First-principles data

Formula  Symmetry  Case  Functional  Remark  Result
an isolated pair of neutral Cr and Pt atoms  -  lowest electronic state found, classical scattering by the repulsive part of the potential, by centre-of-mass energy  scalar-relativistic r2SCAN  not checked against measurements  diffusion cross section at 100 eV 4.13 Å²; diffusion cross section at 300 eV 2.70 Å²; diffusion cross section at 1000 eV 1.57 Å²; diffusion cross section at 3000 eV 0.861 Å²
the gas-phase dissociative electron attachment e⁻ + MoCl5(SH) → MoCl4(SH)⁻ + Cl  -  -  B2GP-PLYP-D3(BJ)//ωB97X-D3(BJ)  not checked against measurements  0 K thermochemical threshold energy -2.30 eV
elementary step CH$_{3}$C(O)CHC(O)O* + * → CH$_{3}$C(CH)O* + CO$_{2}$* on Cu(111)  -  -  rev-vdW-DF2  this method missed its lab check  reaction barrier measured from the adsorbed reactant 0.76 eV
interstitial H in amorphous In-Ga-Zn oxide (In:Ga:Zn = 3:2:1)  -  mean over O sites bonded to 2 In + 2 Ga  r2SCAN  a learned potential made the glass; not checked against measurements  energy referenced to the average over O sites, charge +1 0.27 eV
hydroxylated anatase TiO2(001), with 4.7 terminal OH per nm²  -  Cl atom (in ClMoO2; bonded to Mo) of the adsorbed product of the step O-H* + MoO2Cl2 → O-MoO2Cl* + HCl, coverage 0.78 per nm²  HSE06 ΔSCF on r2SCAN+rVV10 geometries  not checked against measurements; the real surface's full reconstruction is left out; the product may have lower forms  Cl 2p3/2 BE shift (reference: Cl attached to Mo in MoO$_{2}$Cl$_{2}$ vapor) -1.77 eV
perovskite BaTiO3 with 1 Y for Ti and 1 Nb for Ti in 8 formula units  -  lowest arrangement found, stress-free, space group Cm  HSE06 on r2SCAN+rVV10 geometries  not checked against measurements  computed VBM–CBM gap 3.7 eV
Sc$_{4}$Ir$_{7}$Ge$_{6}$  Im-3m  r2SCAN-optimized geometry  PBEsol + Boltzmann transport with a constant mean free path  the same calculation in r2SCAN missed its lab check  ordinary Hall coefficient R$_{0}$ in the weak-field limit at 295 K (negative for electron-like carriers) 0.194 ×10⁻¹⁰ m³/C
cubic aluminum phosphide  -  -  r2SCAN + Boltzmann transport (3- and 4-phonon scattering)  only informally compared with measurements  lattice thermal conductivity at room temperature without isotope scattering 106 W/m·K
free-standing (-111) slab of monoclinic (P21/c) HfO$_{2}$ with 3 cation layers  -  bare surfaces  r2SCAN+rVV10  not checked against measurements  mean cation–anion bond length in cation layer 1 (numbered from the surface, average of the two faces) 2.106 Å; mean cation–anion bond length in cation layer 2 (numbered from the surface, average of the two faces) 2.125 Å
InGaZnO$_{4}$ (amorphous, low density, 5.24 g/cm³)  -  Zn atom (bonded to 4 O; 3.45 Å from the defect) at interstitial H (charge -1; as a hydroxyl; nearest metals Zn at 2.5 Å, Ga at 2.5 Å, In at 2.6 Å, In at 2.7 Å and Zn at 3.0 Å)  r2SCAN  such values missed their lab check; a learned potential made the glass; metals trap two of the electrons, and in HSE06 such forms are almost never as stable as charge +1; includes a lasting rearrangement of the glass  electric quadrupole interaction constant C_Q(⁶⁷Zn) 10.1 MHz; quadrupole asymmetry parameter η 0.59
interstitial O at the asymmetric 33.6° grain boundary (-2 -13 5)/(-3 -3 2) (Σ33) in bcc Mo  -  site ranked 47 of 90 from the most stable by a learned potential, 0.72 solute atoms per nm²  PBEsol + Landauer transport  the same calculation in r2SCAN missed its lab check on pure metals' clean boundaries  RA_doped − RA_clean 0.043 fΩ m²; resistance–area product (RA) 0.856 fΩ m²; average reflection probability R for electrons incident from the (-2 -13 5) grain 52.2 %; average reflection probability R for electrons incident from the (-3 -3 2) grain 51.4 %; G/A (Landauer) 0.6051 ×10¹⁵ S/m²
amorphous Ta$_{75}$Si$_{25}$ with one Ta atom replaced by Rh  -  sample mean, one value per site  RPBE on r2SCAN geometries  not checked against measurements; a learned potential made the glass; sites were chosen for an easy hop of the host's atom  solute–vacancy binding energy for an adjacent Ta vacancy (positive = attraction) 0.07 eV; migration barrier into a neighboring Ta vacancy 0.94 eV; excess activation energy of vacancy-mediated hopping over Ta's own (hop barrier difference less vacancy binding) 0.42 eV
initially bare m-ZrO$_{2}$(-111) after substitution of 3.0 O/nm² by 2 Cl per O removed  -  A = 1.33 nm² per surface cell  r2SCAN+rVV10  -  mean net atomic charge (Bader) before modification, surface Zr that gains 1 added Cl neighbours 2.65 e; post-modification mean Bader charge of surface Zr bound to 1 added Cl 2.64 e; initial mean bond distance to back-bonded O neighbours, intact bonds, for surface Zr that takes up 1 added Cl 2.165 Å; mean bond distance from surface Zr carrying 1 added Cl to its back-bonded O neighbors, intact bonds, after modification 2.145 Å
dissociation of adsorbed Al(CH$_{3}$CH(CH$_{2}$)CH$_{3}$)F$_{2}$ into adsorbed AlF$_{2}$ and adsorbed CH$_{3}$CH(CH$_{2}$)CH$_{3}$ on Al/Ni-terminated NiAl(110)  -  -  RPBE//rev-vdW-DF2  this method puts whole depositions too far uphill  energy of reaction with all species adsorbed separately 0.76 eV
HfGeTe  P4/nmm  r2SCAN-optimized geometry  r2SCAN + Boltzmann transport with a constant mean free path  not checked against measurements  relative resistivity change in a transverse magnetic field (orbital effect, averaged over three axes, B times mean free path of 100 T nm) 3.5 %; relative resistivity change in a transverse magnetic field (orbital effect, averaged over three axes, B times mean free path of 1000 T nm) 110 %; three-axis-averaged longitudinal orbital magnetoresistance at Bλ = 100 T·nm 3.1 %; three-axis-averaged longitudinal orbital magnetoresistance at Bλ = 1000 T·nm 60 %
Ru(0001) with 1.0 Br per nm² on its terrace  -  etch step *RuBr + *Br → RuBr2(g) (the Ru is an adatom, and takes Br from the terrace), 1.01 nm² cell  transition-state theory on rev-vdW-DF2//r2SCAN+rVV10  not checked against measurements; a higher saddle may lie on the way; its electronic state is in doubt; the products lie above the transition state  log10 k for crossing the barrier at 25 °C (k in s⁻¹) 9.0; log10 k for crossing the barrier at 250 °C (k in s⁻¹) 10.3; log10 k for crossing the barrier at 600 °C (k in s⁻¹) 11.0
(101) face of alpha-cristobalite SiO$_{2}$ carrying 4.9 hydroxyls per square nanometre as single silanols  -  Ge atom (in Cl3GeH2HfO3; bonded to 3 O, and to O of the surface) of the adsorbed product of the step Ge-O-H* + HfCl4 → Ge-O-HfCl3* + HCl (earlier: GeCl4 binds at O-H and loses Cl as HCl, then H2O replaces the grafted group's Cl with OH, releasing HCl (three times)), at a coverage of 0.61/nm²  r2SCAN ΔSCF on r2SCAN+rVV10 geometries  its lab check passed, but had no case like this; a 3p hole stands in for the 3d one; the product may have lower forms  Ge 3d5/2 XPS peak position on a binding-energy scale zeroed at the adsorbate-free surface's vacuum level and calibrated with one measured line 37.81 eV
gas-phase ion-pair formation e⁻ + Ir(Me-amd)(C2H4) → Ir(C2H4)⁺ + Me-amd⁻ + e⁻  -  Me-amd: N,N'-dimethylacetamidinato  r2SCAN-D4//ωB97X-D3(BJ)  not checked against measurements  0 K thermochemical threshold energy 9.57 eV
Y-substituted m-phase Hf$_{0.5}$Zr$_{0.5}$O$_{2}$ (P21/c) with an Y cation fraction of 18.8% and a compensating O-vacancy fraction of 4.69%  -  no applied stress, one SQS realization with cell contents Hf$_{13}$Zr$_{13}$Y$_{6}$O$_{61}$  LDA  -  mean static dielectric constant at fixed strain 17.5; lowest principal static κ at fixed strain 15.6; middle eigenvalue of the static dielectric tensor at fixed strain 17.9; largest principal static dielectric constant at fixed strain 19.0
gas-phase dissociative electron attachment e⁻ + IrCp(CO)(NMe3) → Ir(CO)(NMe3) + Cp⁻  -  -  r2SCAN-D4//ωB97X-D3(BJ)  not checked against measurements  0 K thermochemical threshold energy 1.19 eV
a-Si$_{3}$N$_{4}$ with 4.3 NH$_{2}$/nm² and 4.3 NH/nm²  -  Hf atom (in Cl3Hf; bonded to 3 Cl, and to 3 N of the surface) of the adsorbed product of the step N-H* + HfCl4 → N-HfCl3* + HCl, at a coverage of 0.86/nm²  r2SCAN+rVV10  one small patch, and a learned potential made the glass; the surface is metastable, as it has a lower form; the product may have lower forms  shortest Hf–Cl bond length 2.33 Å; maximum Hf–Cl bond length 2.44 Å; closest Hf–N contact distance to the surface 2.04 Å; longest adsorbate–surface Hf–N bond 2.67 Å; height relative to the topmost heavy atom of the surface before adsorption 0.4 Å
adsorbed H atom on Mo$_{3}$Si(110) with Si termination  -  hydrogen in the energetically favored site, area density 1.5 nm⁻²  BEEF-vdW on rescaled rev-vdW-DF2 geometries  the same calculation in rev-vdW-DF2 missed its lab check on pure metals  reaction energy for 1/2 H$_{2}$(g) → H(ads) (negative means exothermic) 0.06 eV
Gd,F-codoped polar orthorhombic HfO$_{2}$ (Pca2₁) with Gd on 3.12% of cation sites and F on 1.56% of anion sites  -  0 GPa, one Hf$_{31}$GdO$_{63}$F quasirandom supercell, spatially uniform +P to −P switching, tetragonal pathway  HSE06 on r2SCAN+rVV10 geometries  not checked against measurements  polarisation switching barrier 76.7 meV per formula unit
gaseous SiF2Cl  -  name: chlorodifluorosilyl radical  CCSD(T)//ωB97X-D3(BJ)  -  adiabatic IE 8.52 eV; electron affinity (adiabatic) 2.63 eV